First-principles data

the surface reaction CH₃OH* → CH₂OH* + H* over Ir(211) in the presence of 1.6 adsorbed acac groups per nm² (1.82 nm² cell, acac: acetylacetonate) was studied in harmonic transition-state theory on RPBE//rev-vdW-DF2 (remark: the layer has a lower arrangement that the search missed; the layer rearranges into a higher form than its reference, and a lower one may exist; the search may have missed a lower arrangement of the layer), where its 200 °C forward rate constant, log10(k/s⁻¹) equals 9.6, its 300 °C forward rate constant, log10(k/s⁻¹) equals 10.1, its 400 °C forward rate constant, log10(k/s⁻¹) equals 10.4 and its log10 of the reverse rate constant in s⁻¹ at 300 °C, per site at unit coverages equals 4.6.
SiH₂I₂(ads) → SiHI₂(ads) + H(ads) on MoSi₂(112) (tetragonal, Si termination, F precoverage 14.5 nm⁻²) (1.24 nm² of surface per periodic cell) was studied in harmonic transition-state theory on r2SCAN+rVV10//rev-vdW-DF2 (remark: the same calculation in rev-vdW-DF2 missed its lab check on clean surfaces' barriers; the surface itself rearranges; an adsorbed state may be short-lived; the layer has a lower arrangement that the search missed; the layer rearranges into a higher form than its reference, and a lower one may exist; may include a further rebuilding of the surface), where its 200 °C forward rate constant, log10(k/s⁻¹) equals 0.1, its 300 °C forward rate constant, log10(k/s⁻¹) equals 2.2 and its 400 °C forward rate constant, log10(k/s⁻¹) equals 3.8.
Si₃H₈* → SiH₃SiHSiH₃* + H* on Cl-precovered Co/Si-terminated CoSi(100) (8.5 Cl/nm²) (1.17 nm² of surface per periodic cell) was studied in harmonic transition-state theory on rev-vdW-DF2 (remark: this method missed its lab check on clean surfaces' barriers; the surface itself rearranges; it may split as it lands; the layer rearranges into a higher form than its reference, and a lower one may exist; the barrier may be too low, as DFT didn't follow the whole path), where its 200 °C forward rate constant, log10(k/s⁻¹) equals -3.7, its 300 °C forward rate constant, log10(k/s⁻¹) equals -1.2 and its 400 °C forward rate constant, log10(k/s⁻¹) equals 0.5.
the reaction CH3C(O)CHCCCH* + O* → CH2C(O)CHCCCH* + OH* on Rh(100) was studied in harmonic transition-state theory on optB88-vdW//rev-vdW-DF2 (remark: the same calculation in rev-vdW-DF2 missed its lab check on barriers), where its log10 k_fwd (s⁻¹ per site, unit coverages) at 200 °C equals 3.3, its log10 k_fwd (s⁻¹ per site, unit coverages) at 300 °C equals 4.8, its log10 k_fwd (s⁻¹ per site, unit coverages) at 400 °C equals 5.9 and its log10 of the reverse rate constant in s⁻¹ at 300 °C, per site at unit coverages equals 4.1.
Within harmonic transition-state theory on r2SCAN+rVV10//rev-vdW-DF2, the reaction Al(CH3O)I* → Al(CH3O)* + I* on Al-terminated D023-ZrAl3(110) (remark: the same calculation in rev-vdW-DF2 missed its lab check on barriers) is found to have a 200 °C forward rate constant, log10(k/s⁻¹) of 6.6, a 300 °C forward rate constant, log10(k/s⁻¹) of 7.7, a 400 °C forward rate constant, log10(k/s⁻¹) of 8.4 and a log10 of the reverse rate constant in s⁻¹ at 300 °C, per site at unit coverages of 10.7.
MoOF₄* + Si* → MoOF₃* + SiF* on Mo(110) predosed to 10.7 Si per nm² (1.12 nm² of surface per periodic cell) was studied in harmonic transition-state theory on rev-vdW-DF2 (remark: this method missed its lab check on clean surfaces' barriers; an adsorbed state may be short-lived; a lower path, on which other bonds change too, may exist; the barrier may be too low, as DFT didn't follow the whole path; DFT didn't follow the whole path; may be too fast, as any rise to the separated fragments isn't counted), where its log10 k_fwd (s⁻¹ per site, unit coverages) at 200 °C equals 6.6, its log10 k_fwd (s⁻¹ per site, unit coverages) at 300 °C equals 7.6 and its log10 k_fwd (s⁻¹ per site, unit coverages) at 400 °C equals 8.3.
the reaction Ru(cod)(CO)3* → Ru(cyclo[CCH2CH2CHCHCH2CH2CH])(CO)3* + H* on Ru(0001) precovered with 7.5 O per nm² (1.59 nm² cell, cod: 1,5-cyclooctadiene) was studied in harmonic transition-state theory on optB88-vdW//rev-vdW-DF2 (remark: the same calculation in rev-vdW-DF2 missed its lab check on clean surfaces' barriers; a ligand is bound by another atom than usual; may be too fast, as any rise to the separated fragments isn't counted), where its 200 °C forward rate constant, log10(k/s⁻¹) equals 5.3, its 300 °C forward rate constant, log10(k/s⁻¹) equals 6.5 and its 400 °C forward rate constant, log10(k/s⁻¹) equals 7.5.
the reaction CoCl2* → CoCl* + Cl* on Si-terminated CoSi2(111) precovered with 6.3 I per nm² (1.12 nm² cell) was studied in harmonic transition-state theory on r2SCAN+rVV10//rev-vdW-DF2 (remark: the same calculation in rev-vdW-DF2 missed its lab check on clean surfaces' barriers; the layer rearranges into a lower form than its reference; the layer has a lower arrangement that the search missed; the saddle has no imaginary mode on a rigid slab; counts from the reactant's rearranged layer; the top may be too high, as its layer is in a higher form than the reactant's), where its 200 °C forward rate constant, log10(k/s⁻¹) equals 2.4, its 300 °C forward rate constant, log10(k/s⁻¹) equals 4.3 and its 400 °C forward rate constant, log10(k/s⁻¹) equals 5.6.
Within harmonic transition-state theory on r2SCAN+rVV10//rev-vdW-DF2, NH₃_ads + F_ads → NH₂_ads + HF_ads on the NiSi(010) surface (axes b < a < c) terminated by both Ni and Si (remark: the same calculation in rev-vdW-DF2 missed its lab check on barriers) is found to have a log10 k_fwd (s⁻¹ per site, unit coverages) at 200 °C of -4.0, a log10 k_fwd (s⁻¹ per site, unit coverages) at 300 °C of -0.6, a log10 k_fwd (s⁻¹ per site, unit coverages) at 400 °C of 1.8 and a log10 of the reverse rate constant in s⁻¹ at 300 °C, per site at unit coverages of 12.6.
the reaction Cu(hfac)(cod)* → Cu(CF3C(O)CC(CF3)O)(cod)* + H* on Al-terminated θ-CuAl2(001) precovered with 13.7 H per nm² (1.83 nm² cell, cod: 1,5-cyclooctadiene, hfac: hexafluoroacetylacetonate) was studied in harmonic transition-state theory on rev-vdW-DF2 (remark: this method missed its lab check on clean surfaces' barriers; the surface itself rearranges; the layer rearranges into a higher form than its reference, and a lower one may exist; an adsorbed state may be short-lived; it may split as it lands; may include a further rebuilding of the surface; may be too fast, as any rise to the separated fragments isn't counted), where its 200 °C forward rate constant, log10(k/s⁻¹) equals -17.4, its 300 °C forward rate constant, log10(k/s⁻¹) equals -12.2 and its 400 °C forward rate constant, log10(k/s⁻¹) equals -8.5.
Within harmonic transition-state theory on r2SCAN+rVV10//rev-vdW-DF2, the reaction Hf(cyclo[CCHCHCHCH])(NH)* → Hf(NH)* + cyclo[CCHCHCHCH]* on Hf/N-terminated HfN(100) (remark: the same calculation in rev-vdW-DF2 missed its lab check on barriers; a much lower path may exist; DFT didn't follow the whole path; the saddle is mainly another motion than the bond's breaking) is found to have a 200 °C forward rate constant, log10(k/s⁻¹) of -10.2, a 300 °C forward rate constant, log10(k/s⁻¹) of -6.2, a 400 °C forward rate constant, log10(k/s⁻¹) of -3.4 and a log10 of the reverse rate constant in s⁻¹ at 300 °C, per site at unit coverages of 5.7.
Within harmonic transition-state theory on r2SCAN+rVV10//rev-vdW-DF2, fluorine transfer to the surface (TiF₄* → TiF₃* + F*) on Si-terminated C54-TiSi₂(111) with an initial I adatom density of 5.9 nm⁻² (1.36 nm² of surface per periodic cell) (remark: the same calculation in rev-vdW-DF2 missed its lab check on clean surfaces' barriers; the layer has a lower arrangement that the search missed; the surface itself rearranges; a lower path, on which other bonds change too, may exist; DFT didn't follow the whole path; may be too fast, as any rise to the separated fragments isn't counted) is found to have a 200 °C forward rate constant, log10(k/s⁻¹) of -7.3, a 300 °C forward rate constant, log10(k/s⁻¹) of -4.3, a 400 °C forward rate constant, log10(k/s⁻¹) of -2.1 and a log10(s_r) at 300 °C, with s_r the reactive sticking coefficient without blocking by the layer of -16.9.
Si₃H₈* dissociation into SiH₃SiHSiH₃* and H* on Si-terminated TaSi₂(10-12) with 7.9 preadsorbed Br atoms per nm² (1.53 nm² of surface per periodic cell) was studied in harmonic transition-state theory on optB88-vdW//rev-vdW-DF2 (remark: the same calculation in rev-vdW-DF2 missed its lab check on clean surfaces' barriers; the surface itself rearranges; an adsorbed state may be short-lived; it may split as it lands; the layer has a lower arrangement that the search missed; the layer rearranges into a higher form than its reference, and a lower one may exist; may include a further rebuilding of the surface; only an estimate, as no saddle converged), where its 200 °C forward rate constant, log10(k/s⁻¹) equals -8.6, its 300 °C forward rate constant, log10(k/s⁻¹) equals -5.1 and its 400 °C forward rate constant, log10(k/s⁻¹) equals -2.6.
the reaction Ti(CH3)Cl3* + AlCl3* → Ti(CH3)Cl2* + AlCl4* on Al-terminated Al3Ti(110) was studied in harmonic transition-state theory on r2SCAN+rVV10//rev-vdW-DF2 (remark: the same calculation in rev-vdW-DF2 missed its lab check on barriers; further bonds break past the saddle), where its log10 k_fwd (s⁻¹ per site, unit coverages) at 200 °C equals 3.1, its log10 k_fwd (s⁻¹ per site, unit coverages) at 300 °C equals 4.8 and its log10 k_fwd (s⁻¹ per site, unit coverages) at 400 °C equals 6.0.
Within harmonic transition-state theory on rev-vdW-DF2, the CHCCHCHC* fragmentation step giving CCHCHC* + CH* on an Pt(111) slab (remark: this method missed its lab check on barriers; the saddle has no imaginary mode on a rigid slab) is found to have a 200 °C forward rate constant, log10(k/s⁻¹) of -0.6, a 300 °C forward rate constant, log10(k/s⁻¹) of 1.8, a 400 °C forward rate constant, log10(k/s⁻¹) of 3.5 and a log10 of the reverse rate constant in s⁻¹ at 300 °C, per site at unit coverages of -1.2.
Within harmonic transition-state theory on rev-vdW-DF2, the reaction CH3CH(CH3)CH(CH3)CH3* → CH3CH(CH3)C(CH3)CH3* + H* on Al/Ru-terminated RuAl(110) (remark: this method missed its lab check on barriers) is found to have a 200 °C forward rate constant, log10(k/s⁻¹) of 3.6, a 300 °C forward rate constant, log10(k/s⁻¹) of 5.2, a 400 °C forward rate constant, log10(k/s⁻¹) of 6.3, a log10 of the reverse rate constant in s⁻¹ at 300 °C, per site at unit coverages of 6.8 and a log10 γ at 300 °C, γ = reaction probability per gas-surface collision of -4.6.
Within harmonic transition-state theory on RPBE//rev-vdW-DF2, the reaction AlH3(N(CH3)3)* → AlH3* + N(CH3)3* on Al/Ni-terminated NiAl(110) precovered with 3.7 (Cp) per nm² (1.64 nm² of surface per periodic cell) (remark: the layer rearranges into a higher form than its reference, and a lower one may exist; only an estimate, as no saddle converged; may be too fast, as any rise to the separated fragments isn't counted; the reactant is unbound in this method, so this means little) is found to have a 200 °C forward rate constant, log10(k/s⁻¹) of 12.2 and a 300 °C forward rate constant, log10(k/s⁻¹) of 12.6.
Cl loss from SiCl₂I₂* to give SiClI₂* and Cl* on the Si-terminated (210) facet of HfSi (axis convention b < c < a) was studied in harmonic transition-state theory on RPBE//rev-vdW-DF2 (remark: a pose with a barely broken bond is lower; it probably has a faster way to split), where its 200 °C forward rate constant, log10(k/s⁻¹) equals 11.0, its 300 °C forward rate constant, log10(k/s⁻¹) equals 11.3 and its 400 °C forward rate constant, log10(k/s⁻¹) equals 11.6.
Within harmonic transition-state theory on rev-vdW-DF2, the surface reaction Al(CH₃CH(CH₂)CH₃)Cl(ads) → AlCl(ads) + CH₃CH(CH₂)CH₃(ads) on aluminum-terminated Ni₂Al₃(10-11) (remark: this method missed its lab check on barriers; the barrier may be too low, as DFT didn't follow the whole path) is found to have a 200 °C forward rate constant, log10(k/s⁻¹) of 8.0, a 300 °C forward rate constant, log10(k/s⁻¹) of 8.7, a 400 °C forward rate constant, log10(k/s⁻¹) of 9.3 and a log10 of the reverse rate constant in s⁻¹ at 300 °C, per site at unit coverages of 4.9.